First-principles data

Calculations on an O atom (neighbours In at 2.07 Å (which has 5 O), In at 2.07 Å (5 O), In at 2.12 Å (5 O); 2.74 Å from the defect) at an O vacancy (charge +2; the missing O was bonded to 1 In, 1 Ga and 1 Zn; nearest metals Zn at 2.4 Å, Ga at 2.7 Å, In at 2.8 Å, Zn at 3.2 Å and Zn at 3.3 Å) in amorphous In-Ga-Zn oxide (In:Ga:Zn = 5:1:6) with LAK with a full core hole on r2SCAN geometries (remark: such values missed their lab check; a learned potential made the glass) yield a change in oxygen K-edge X-ray absorption onset energy from that of the same atom without the defect of -0.14 eV and a ΔE_centroid (O K-edge XAS, relative to the same atom without the defect) of 0.16 eV.
With LDA, we obtain for rock-salt MgO with 4 Be for Mg in 16 formula units (one quasi-random cell, (111) film clamped to the lattice of VN, space group P1, pseudocubic axes a ≤ b ≤ c, single domain at 0 K and fixed strain) (remark: not checked against measurements; for one orientation of the dopants; r2SCAN+rVV10 missed a lab check of how strain shifts anatase's soft mode; r2SCAN+rVV10 misses the rise in permittivity seen in real (Be,Mg)O films) an induced polarization along the film normal at E = 1 MV/cm (softer bias polarity) of 0.83 μC cm⁻² and a capacitive energy density at 1 MV/cm (E ⊥ film plane, softer bias direction) of 0.42 J/cm³.
Calculations on B2H6 adsorbed on a-HfO2 (6.7 OH/nm²) (A = 1.19 nm² per cell) with ωB97M-V//r2SCAN+rVV10 (remark: not checked against measurements; one patch of a glass that a learned potential made) yield a molecular adsorption energy (negative if bound) of -0.63 eV.
Calculations on a free-standing (110) film of 7 cation layers cut from rock salt (Fm-3m) ZnO (bare) with LDA on r2SCAN+rVV10 geometries (remark: not checked against measurements; it may have no barrier to the lower form; only metastable) yield a γ_surf (mean of both faces) of 1.84 J/m^2, an E − E_bulk(wurtzite, P63mc) of 638.0 meV per cation and an abs(E_vac(top face) − E_vac(bottom face)) of 0.00 eV.
With r²SCAN, we obtain for slip by 1/2[1-10] on (111) in ZnSe (space group F-43m) (in the shuffle set, with 10×10²⁰ free electrons per cm³) a Burgers vector magnitude of the slip of 4.007 angstrom.
Calculations on Cl2 adsorbate on TiN(111) with a mixed O/O-H termination (2:1) that completely fills the next-layer N sites (coverage 1.08 per nm², reacted: split into 2 × Cl (on Ti), 1 Cl-Cl bond opened) with rev-vdW-DF2 (remark: not checked against measurements; an idealized termination; other products may be lower) yield a reaction energy for chemisorption from the gas, with reaction at the surface (negative = exothermic) of -3.43 eV.
With r²SCAN, we obtain for a Zn atom (bonded to 4 O and 1 H; to 4 O without the defect; 2.19 Å from the defect) at interstitial H (charge -1; as H on metal; nearest metals Zn at 1.7 Å, Ga at 1.8 Å, Zn at 2.2 Å, Ga at 2.9 Å and Ga at 3.1 Å) in InGaZnO4 in a low-density amorphous state at 5.53 g/cm³ (remark: such values missed their lab check; a learned potential made the glass; usually not the lowest form at this charge) a ⁶⁷Zn C_Q of 9.0 MHz and a η (EFG) of 0.81.
Calculations on MoF6 adsorbed on a full inhibitor layer of (dimethylamino)trimethylsilane (bound by SiMe3(NMe2) + H* → SiC3H9* + C2H7N; 2.7 per nm²) on a-Al2O3 (7.2 OH/nm²) (A = 1.11 nm² per cell) with transition-state theory on HSE06-D3(BJ)//r2SCAN+rVV10 (remark: not checked against measurements; one patch of a glass that a learned potential made; the slab has a lower form; with estimated vibrations) yield an Arrhenius activation energy Ea,des for desorption of the intact molecule, T = 400 °C of 0.36 eV, a log10 of the first-order rate constant for molecular desorption in s⁻¹ at 250 °C of 11.8, a log10 of the first-order rate constant for molecular desorption in s⁻¹ at 400 °C of 12.6 and a log10 of the first-order rate constant for molecular desorption in s⁻¹ at 550 °C of 13.1.
With optB88-vdW//rev-vdW-DF2, we obtain for the reaction CHNH2* → CNH2* + H* on Si-terminated NbSi2(10-12) (remark: not checked against measurements; the surface itself rearranges) a reaction energy with each species adsorbed separately of 0.00 eV.
With HSE06-D3(BJ)//r2SCAN+rVV10, we obtain for the reaction CH3* + H* → CH4(g) (recombinative desorption) at an atom of a step's edge and a top atom bonded to it (Si-CH3 and C-H) on stepped 4H-SiC(000-1) surface with bilayer steps, H-terminated except at the reaction site (A = 2.62 nm² per surface cell) (remark: not checked against measurements) a reaction energy with products at infinite separation of 2.67 eV, a ΔE_rxn (adsorbed products, before desorption) of 2.44 eV and an energy of desorption of the gaseous product of 0.23 eV.
Calculations on Mo(111): cyclo[C(CHC)CHCHCHCHCH]* → cyclo[C(CC)CHCHCHCHCH]* + H* with rev-vdW-DF2 yield a C–H distance in the transition state, breaking bond of 1.58 angstrom, a ν_imag of the transition state (magnitude, slab frozen) of 967 cm⁻¹, a Bader charge on the adsorbate in the transition state (net) of -2.26 e and a ZPE correction to Ea,fwd of -0.23 eV.
Calculations on the gas-phase reaction Ga(NMe2)3 + H2O → Ga(NMe2)2(OH) + HNMe2 with r2SCAN-D4//PBE0-D3(BJ) (remark: not checked against measurements) yield an enthalpy change of the reaction at 298 K of -24.9 kJ mol⁻¹.
Calculations on interstitial Cl in PtAl2 (space group Fm-3m) with r2SCAN + defect scattering theory (remark: not checked against measurements; a host atom left its site as it relaxed) yield a residual resistivity increase per at.% of defects, dilute limit of 13.6 μΩ cm per at.%.
Calculations on a C atom (bonded to 3 C and Ru; one of 2 alike) of intact adsorbed Ru(EtCp)2 on bare (111)-oriented iridium surface (adsorption density 0.98 nm⁻²) with r2SCAN ΔSCF on r2SCAN+rVV10 geometries (remark: not checked against measurements; partly dissociated, with a bond stretched by over 18%; at best metastable, as a reacted form is lower; the hole is probably overscreened in this small cell; a charge-transfer final state, so the main line may lie higher) yield a core-level C 1s binding-energy shift (relative to C bonded to 3 C and Ru in gaseous Ru(EtCp)2, after adding the adsorbate-free surface's work function) of 0.95 eV and a final-state (screening) part of the C 1s shift (relative to C bonded to 3 C and Ru in gaseous Ru(EtCp)2, after adding the adsorbate-free surface's work function) of -1.42 eV.
Calculations on the dissociation of adsorbed CH3CH2CH3 into adsorbed CH3CH2CH2 and H on Ni(111) with rev-vdW-DF2 yield a C–H distance in the transition state, breaking bond of 1.61 angstrom, a ν_imag of the transition state (magnitude, slab frozen) of 853 cm⁻¹, a Bader charge on the adsorbate in the transition state (net) of -0.11 e and a ZPE correction to Ea,fwd of -0.16 eV.
Calculations on Ca-doped monoclinic Hf0.5Zr0.5O2 (P21/c) with Ca on 6.25% of cation sites and charge-compensating vacancies on 3.12% of O sites (εxx = εyy = -2% referred to the polar phase's (001) plane, this phase's own lowest-energy orientation, one SQS realization, Hf15Zr15Ca2O62) with r2SCAN+rVV10 yield a β of 97.8 degrees, a unit-cell volume per cation site of 33.87 Å³ and a mean in-plane stress (tensile positive) of -9.5 GPa.
With ωB97M-V//r2SCAN+rVV10, we obtain for MoCl5 adsorbate on a clean TiO2(101) substrate (anatase phase) (molecular adsorbate, areal density 0.86 nm⁻²) (remark: not checked against measurements) an E_slab+ads − E_slab − E_ads,free of -2.20 eV.
Calculations on the reaction [C2H3O2]* + MoF6 → F* + [C2H3O2]MoF5* at a full inhibitor layer of acetic acid (bound by AcOH → C2H3O2* + ½ H2; 7.4 per nm²), less one molecule per cell, on bare W(110) (1.48 nm² cell) with optB88-vdW//r2SCAN+rVV10 (remark: not checked against measurements; from a constrained structure, not a true saddle; its electronic state is in doubt) yield an apparent activation energy relative to the separated reactants of 1.26 eV.
With r2SCAN with HSE06 band edges + a polaron self-interaction correction, we obtain for Ta on Ga's site in wurtzite GaN (space group P63mc) (remark: such peaks were too low in GaN) a photoluminescence peak energy for radiative recombination of a valence-band hole with the defect in charge state +1 of 2.26 eV.
With r2SCAN-D4//ωB97X-D3(BJ), we obtain for O atom elimination from CoO(OH) upon gas-phase electron capture to leave the Co(OH)⁻ anion (remark: not checked against measurements) a reaction threshold energy from thermochemistry at 0 K of 3.75 eV.
With rev-vdW-DF2//r2SCAN+rVV10, we obtain for the etch step (*Si)2SiCl2 + HF(g) → (*Si)SiCl2F + *SiH (HF breaking the Si-Si back bond; once the site has reacted with 1 Cl2) on Cl/Si(100)-(2×1) with Cl-Si-Si-Cl dimers (simulation cell of 1.18 nm²) (remark: r2SCAN+rVV10 missed its lab check on barriers; includes the strain of a crowded layer) a barrier height ΔE‡ above the adsorbed pre-reaction complex of 1.13 eV, an ETS (relative to separated reactants) of 0.98 eV, a ΔE‡_rev of 2.56 eV and a ΔE‡_overall (maximum of Ej − Ei with state j after state i) of 1.13 eV.
Calculations on tetrakis(dimethylamido)hafnium adsorbed on a full inhibitor layer of acetylacetone (enol) (bound by Hacac → C5H7O2* + ½ H2; 2.5 per nm²), less one molecule per cell, on bare Ru(0001) (1.57 nm² cell) with transition-state theory on rev-vdW-DF2//r2SCAN+rVV10 (remark: not checked against measurements; with estimated vibrations) yield an Arrhenius activation energy Ea,des for desorption of the intact molecule, T = 250 °C of 0.70 eV, a log10 of the first-order rate constant for molecular desorption in s⁻¹ at 150 °C of 10.7 and a log10 of the first-order rate constant for molecular desorption in s⁻¹ at 250 °C of 12.3.
Calculations on the reaction OH* + nPrCOOH → C4H7O2* + H2O (nPrCOOH = butanoic acid) on methylated amorphous SiO2 (a model of SiOCH), with 2.8 Si-CH3 and 1.4 OH per nm² (1.45 nm² cell) with r2SCAN+rVV10 (remark: one patch of a glass that a learned potential made; the slab may have a lower form) yield a r(Si–O) for the bond formed, product structure of 1.66 angstrom.
With transition-state theory on optB88-vdW//r2SCAN+rVV10, we obtain for the reaction [C5H7O2]* + Mo(NtBu)2(NMe2)2 → NMe2* + [C5H7O2]Mo(NtBu)2(NMe2) (Mo(NtBu)2(NMe2)2 = bis(tert-butylimido)bis(dimethylamido)molybdenum) at a full inhibitor layer of acetylacetone (enol) (bound by Hacac + NH2* → C5H7O2* + NH3; 3.4 per nm²) on amorphous Si3N4 with 4.3 NH2 and 4.3 NH per nm² (1.16 nm² cell, gas at 10 Pa) (remark: not checked against measurements; crowded by its periodic images; from a constrained structure, not a true saddle; its edge-sharing tetrahedra may be unusually reactive; one patch of a glass that a learned potential made; the slab has a lower form; with estimated vibrations) an Ea(from adsorbed state, 250 °C) in the Arrhenius rate law of 5.65 eV and a base-10 logarithm of the unimolecular rate constant from the adsorbed state in s⁻¹ at 250 °C of -43.8.
Calculations on Al(CH3)2Cl + HI → Al(CH3)2I + HCl (gas-phase protonolysis) with PW6B95-D3(BJ)//ωB97X-D3(BJ) (remark: the same calculation in ωB97M-V missed its lab check on activation energies; the saddle lies below the separated products) yield an activation enthalpy at 298 K relative to the separated reactants on the singlet surface of -8.4 kJ mol⁻¹.
With PBEsol at r2SCAN's lattice, we obtain for the (H(i) + Li(Ga)) complex in β-Ga2O3 (Cs-symmetric center with net charge -1 at a 4-coordinated gallium position) a bond length r(H–O) in the defect centre of 0.984 angstrom, a H···O distance from the defect H atom to the nearest acceptor it points toward of 2.206 angstrom and an interatomic distance d_Li–O from the defect Li, averaged over 2 adjacent O atoms of 1.809 angstrom.
With ωB97M-V//r2SCAN+rVV10, we obtain for RuCp2 adsorbed on bare GaAs(110) (coverage 0.74 per nm², intact) (remark: the same calculation in r2SCAN+rVV10 missed its lab check) an E_slab+ads − E_slab − E_ads,free of -0.75 eV.
With B2GP-PLYP-D3(BJ)//ωB97X-D3(BJ), we obtain for the gas-phase dissociative electron attachment e⁻ + SiMe → Si + CH3⁻ (remark: not checked against measurements) a reaction threshold energy from thermochemistry at 0 K of 2.94 eV.
With harmonic transition-state theory on optB88-vdW//rev-vdW-DF2, we obtain for the dissociation of adsorbed CCHCCHCHCHCO into adsorbed CCHCHCHCCHC and O on Rh(111) (remark: the same calculation in rev-vdW-DF2 missed its lab check on barriers) a log10(kf/s⁻¹) at 200 °C of -3.4, a log10(kf/s⁻¹) at 300 °C of -0.5, a log10(kf/s⁻¹) at 400 °C of 1.5 and a log10 of the backward rate constant in site⁻¹ s⁻¹ at 300 °C and unit coverages of -1.5.
With LDA, we obtain for TiO2 (rutile) ((100) film strained 50% of the way to the lattice of RhO2, space group Pnnm, the ideal rutile cell's axes, single domain at 0 K and fixed strain) (remark: the same calculation in r2SCAN+rVV10 missed its lab check; functionals disagree on whether it's polar; undoped rutile TiO2 comes out much too soft) a mean static dielectric constant ε0 of 2910, a static k value in the film thickness direction of 353, a static dielectric constant along a of 353, a static dielectric constant along b of 293 and a static dielectric constant along c of 8070.
Calculations on rutile TiO2 with 2 Al for Ti and 2 interstitial Li in 8 formula units (lowest arrangement found, stress-free, space group C2, the ideal rutile cell's axes a ≤ b, single domain at 0 K and fixed strain) with LDA (remark: the same calculation in r2SCAN+rVV10 missed its lab check; undoped rutile TiO2 comes out much too soft) yield a mean static dielectric constant ε0 of 41.9, a static dielectric constant along a of 31.8, a static dielectric constant along b of 32.9 and a static dielectric constant along c of 61.1.
Calculations on Li1 Lu1 Sn1 (space group P63mc, #186) (at the r2SCAN equilibrium geometry) with r2SCAN+SOC yield an average Fermi velocity of 4.66 ×10⁵ m/s.